Task: estimate the DFT (r2SCAN) result for Mg2GeSiN4 (space group Pc) (+4.5% shear strain between [100] and [010]).
Answer: mean NN distance 1.838 Å, d_min(Ge–first shell) 1.838 Å and maximum distance from Ge to its first-shell neighbors 1.878 Å